First-principles data

Calculations on aluminum niobium carbide (Al4Nb3C6) [R-3m] with r2SCAN meta-GGA yield a density ρ of 5.205 g/cm3, an average nearest-neighbor distance of 2.066 Å, a unit-cell parameter a of 3.257 Å, a c-axis lattice parameter of 47.77 Å and a mean bond length between the Nb site and its 6 nearest neighbours of 2.280 Å.